Simulation summary

* hydroxylated monoclinic ZrO$_2$($\bar{1}$11) facet bearing 4.5 bridging OH groups per square nanometer, reaction Ru(acac)2(CO)2 → RuC12H14O6* (in which its C bonds to the surface's O; Ru(acac)2(CO)2 = bis(acetylacetonato)dicarbonylruthenium), 1.33 nm² supercell, gas pressure 10 Pa: transition-state theory on optB88-vdW//r²SCAN+rVV10 (remark: r2SCAN+rVV10 missed its lab check on sticking probabilities; crowded by its periodic images; includes a rearrangement of the surface; the adsorbed molecule has a nearly broken bond; the saddle may be that of another motion; with estimated vibrations) log10 of the site-normalised net rate (s⁻¹) at 150 °C, parallel reactions not considered -19.9, log10 of the site-normalised net rate (s⁻¹) at 250 °C, parallel reactions not considered -13.4, log10 of the site-normalised net rate (s⁻¹) at 350 °C, parallel reactions not considered -10.2, log10 of the site-normalised net rate (s⁻¹) at 450 °C, parallel reactions not considered -9.2
* amorphous MoO3 with 4.1 OH per nm² (a model of molybdenum's native oxide), reaction C6H11* + H2 → C6H12 + H* at a full inhibitor layer of 3-hexyne (bound by hexyne + H* → C6H11*; 2.7 per nm²), 1.46 nm² cell, gas at 10 Pa: transition-state theory on r²SCAN+rVV10 (remark: this method missed its lab check on layers' densities and losses; one patch of a glass that a learned potential made; the loss may only thin the layer) log10 of the site-normalised net rate (s⁻¹) at 150 °C, parallel reactions not considered -16.6, log10 of the site-normalised net rate (s⁻¹) at 250 °C, parallel reactions not considered -12.8, log10 of the site-normalised net rate (s⁻¹) at 350 °C, parallel reactions not considered -10.2, log10 of the site-normalised net rate (s⁻¹) at 450 °C, parallel reactions not considered -8.3
* Ru (0001), bare, reaction [C5H14NSi]* + Ru(EtCp)2 → EtCp* + [C5H14NSi]Ru(EtCp)* (Ru(EtCp)2 = bis(ethylcyclopentadienyl)ruthenium) at a full inhibitor layer of (dimethylamino)trimethylsilane (bound by SiMe3(NMe2) → SiC5H14N* + ½ H2; 1.9 per nm²), 1.57 nm² supercell, gas pressure 10 Pa: transition-state theory on rev-vdW-DF2//r²SCAN+rVV10 (remark: not checked against measurements; from a constrained structure, not a true saddle; the final products' energy is unknown; with estimated vibrations) log10 of the site-normalised net rate (s⁻¹) at 150 °C, parallel reactions not considered -53.0, log10 of the site-normalised net rate (s⁻¹) at 250 °C, parallel reactions not considered -43.2, log10 of the site-normalised net rate (s⁻¹) at 350 °C, parallel reactions not considered -36.5
* TiN(111), with a full layer of O in the places of the next N, and H on one O in three, carrying the product of O-H* + MoCp2H2 → O-MoH(C5H5)2* + H2, reaction MoH(C5H5)2* + H2 → MoH2(C5H5)2* + H* (with that H on an atom that held the fragment), 0.93 nm² supercell, gas pressure 10 Pa: transition-state theory on optB88-vdW//r²SCAN+rVV10 (remark: not checked against measurements; a by-product's leaving isn't counted; a product has no bond to the surface, and might desorb; a structure isn't fully relaxed; other bonds change too; the precursor's own reaction is doubtful; the reference surface relaxed to a lower form) log10 of the site-normalised net rate (s⁻¹) at 150 °C, parallel reactions not considered -8.4, log10 of the site-normalised net rate (s⁻¹) at 250 °C, parallel reactions not considered -6.3, log10 of the site-normalised net rate (s⁻¹) at 350 °C, parallel reactions not considered -4.8, log10 of the site-normalised net rate (s⁻¹) at 450 °C, parallel reactions not considered -3.7
* bare Si-Co-Si-terminated CoSi$_2$(111) surface, reaction [C4H9S]* + Hf(NMe2)4 → NMe2* + [C4H9S]Hf(NMe2)3 (Hf(NMe2)4 = tetrakis(dimethylamido)hafnium) at a full inhibitor layer of butanethiol (bound by BuSH → C4H9S* + H*; 3.6 per nm²), 1.10 nm² supercell, gas pressure 10 Pa: transition-state theory on r²SCAN+rVV10 (remark: not checked against measurements; a higher saddle may lie on the way; from a constrained structure, not a true saddle; the true top may be higher; with estimated vibrations) log10 of the site-normalised net rate (s⁻¹) at 150 °C, parallel reactions not considered -41.2, log10 of the site-normalised net rate (s⁻¹) at 250 °C, parallel reactions not considered -34.8, log10 of the site-normalised net rate (s⁻¹) at 350 °C, parallel reactions not considered -30.5
* Cu (111), bare, reaction Ru(acac)2(CO)2 → Ru(acac)(CO)2* + acac* (Ru(acac)2(CO)2 = bis(acetylacetonato)dicarbonylruthenium) at a full inhibitor layer of aniline (bound by aniline → C6H6N* + ½ H2; 5.4 per nm²), less one molecule per cell,, 1.48 nm² supercell, gas pressure 10 Pa: transition-state theory on r²SCAN+rVV10 (remark: not checked against measurements; a higher saddle may lie on the way; a product has no bond to the surface, and might desorb; a surface atom is drawn up, over an unknown barrier; an unconfirmed saddle; the inhibitors move aside, over an unknown barrier; the product can fall back, so it assumes a further step that takes 1 s; with estimated vibrations) log10 of the site-normalised net rate (s⁻¹) at 150 °C, parallel reactions not considered -33.7, log10 of the site-normalised net rate (s⁻¹) at 250 °C, parallel reactions not considered -30.0, log10 of the site-normalised net rate (s⁻¹) at 350 °C, parallel reactions not considered -27.4
* hydroxylated m-HfO$_2$($\bar{1}$11) (2.3 terminal OH/nm², 2.3 bridging OH/nm²), reaction O-H* + Ru(EtCp)2 → O-Ru(EtCp)* + EtCpH (Ru(EtCp)2 = bis(ethylcyclopentadienyl)ruthenium) at a full inhibitor layer of aniline (bound by aniline + OH* → C6H6N* + H2O; 4.6 per nm²), less one molecule per cell,, 1.31 nm² supercell, gas pressure 10 Pa: transition-state theory on ωB97M-V//r²SCAN+rVV10 (remark: not checked against measurements; from a constrained structure, not a true saddle; the final products' energy is unknown; with estimated vibrations) log10 of the site-normalised net rate (s⁻¹) at 150 °C, parallel reactions not considered -69.1, log10 of the site-normalised net rate (s⁻¹) at 250 °C, parallel reactions not considered -56.2, log10 of the site-normalised net rate (s⁻¹) at 350 °C, parallel reactions not considered -47.3
* wurtzite-structure (B4) CoO(0001) with 5.7 bridging OH per nm², standing in for the native oxide of cobalt, reaction Ru(tmm)(CO)3 → Ru(tmm)(CO)2* + CO (Ru(tmm)(CO)3 = tricarbonyl(trimethylenemethane)ruthenium) at a full inhibitor layer of butylphosphonic acid (bound by BuPO3H2 → PC4H10O3* + H*; 2.8 per nm²), 1.40 nm² supercell, gas pressure 10 Pa: transition-state theory on HSE06-D3(BJ)//r²SCAN+rVV10 (remark: not checked against measurements; a product has no bond to the surface, and might desorb; with estimated vibrations) log10 of the site-normalised net rate (s⁻¹) at 150 °C, parallel reactions not considered -22.6, log10 of the site-normalised net rate (s⁻¹) at 250 °C, parallel reactions not considered -18.4, log10 of the site-normalised net rate (s⁻¹) at 350 °C, parallel reactions not considered -15.5
* W (110), bare, reaction Hf(OtBu)4 → Hf(OtBu)3* + OtBu* (Hf(OtBu)4 = tetrakis(tert-butoxo)hafnium) at a full inhibitor layer of butanethiol (bound by BuSH → C4H9S* + ½ H2; 6.1 per nm²), less one molecule per cell,, 1.48 nm² supercell, gas pressure 10 Pa: transition-state theory on r²SCAN+rVV10 (remark: not checked against measurements; a surface atom is drawn up, over an unknown barrier; from a constrained structure, not a true saddle; the final products' energy is unknown; the reference layer relaxed to a lower form; with estimated vibrations) log10 of the site-normalised net rate (s⁻¹) at 150 °C, parallel reactions not considered -73.1, log10 of the site-normalised net rate (s⁻¹) at 250 °C, parallel reactions not considered -60.5, log10 of the site-normalised net rate (s⁻¹) at 350 °C, parallel reactions not considered -51.9
* amorphous Si$_3$N$_4$ surface with 4.3 NH$_2$ nm⁻² and 4.3 NH nm⁻², reaction [C8H17O3P]H* + Hf(NMe2)4 → [C8H17O3P]Hf(NMe2)3* + HNMe2 (Hf(NMe2)4 = tetrakis(dimethylamido)hafnium) at a full inhibitor layer of octylphosphonic acid (bound by OctPO3H2 + NH2* → PC8H18O3* + NH3; 4.3 per nm²), 1.16 nm² supercell, gas pressure 10 Pa: transition-state theory on HSE06-D3(BJ)//r²SCAN+rVV10 (remark: not checked against measurements; from a constrained structure, not a true saddle; its edge-sharing tetrahedra may be unusually reactive; one patch of a glass that a learned potential made; the final products' energy is unknown; the slab has a lower form; with estimated vibrations) log10 of the site-normalised net rate (s⁻¹) at 150 °C, parallel reactions not considered -52.1, log10 of the site-normalised net rate (s⁻¹) at 250 °C, parallel reactions not considered -43.4, log10 of the site-normalised net rate (s⁻¹) at 350 °C, parallel reactions not considered -37.5
* amorphous SiO$_2$ with 4.1 OH/nm², reaction O-H* + RuO4 → O-RuO3(OH)* at a full inhibitor layer of (dimethylamino)dimethyl(octyl)silane (bound by SiMe2(nOct)(NMe2) + H* → SiC10H23* + C2H7N; 2.8 per nm²), 1.45 nm² supercell, gas pressure 10 Pa: transition-state theory on HSE06-D3(BJ)//r²SCAN+rVV10 (remark: not checked against measurements; an unconfirmed saddle; its electronic state is in doubt; one patch of a glass that a learned potential made; the product can fall back, so it assumes a further step that takes 1 s; the slab has a lower form; with estimated vibrations) log10 of the site-normalised net rate (s⁻¹) at 150 °C, parallel reactions not considered -30.3, log10 of the site-normalised net rate (s⁻¹) at 250 °C, parallel reactions not considered -26.8, log10 of the site-normalised net rate (s⁻¹) at 350 °C, parallel reactions not considered -24.4
* Cu2O(100) with 5.6 bridging OH per nm² (a model of copper's native oxide), carrying the product of O-H* + CoCp2 → O-Co(C5H5)* + CpH, reaction Co(C5H5)* + H2 → CoH* + CpH, 1.43 nm² supercell, gas pressure 10 Pa: transition-state theory on HSE06-D3(BJ)//r²SCAN+rVV10 (remark: not checked against measurements; a bond of the adsorbed molecule is much longer than in the gas; a spin crossing wasn't calculated; its electronic state is in doubt; the precursor's own reaction is doubtful) log10 of the site-normalised net rate (s⁻¹) at 150 °C, parallel reactions not considered -15.7, log10 of the site-normalised net rate (s⁻¹) at 250 °C, parallel reactions not considered -11.4, log10 of the site-normalised net rate (s⁻¹) at 350 °C, parallel reactions not considered -8.7, log10 of the site-normalised net rate (s⁻¹) at 450 °C, parallel reactions not considered -7.0